[r2SCAN+rVV10] polar Pca2₁ phase of Hf₀.₅Zr₀.₅O₂ with 6.25 cat.% Lu and compensating vacancies on 1.56% of O sites, lattice-matched to the polar phase's (111) plane under +2% biaxial strain, own minimum-energy orientation, cation disorder from a single Hf₁₅Zr₁₅Lu₂O₆₃ SQS: effective coordination number of Lu = 6.3, average bond length of Lu = 2.230 Å, effective coordination number of Hf = 6.6, average bond length of Hf = 2.141 Å, effective coordination number of Zr = 6.5, average bond length of Zr = 2.149 Å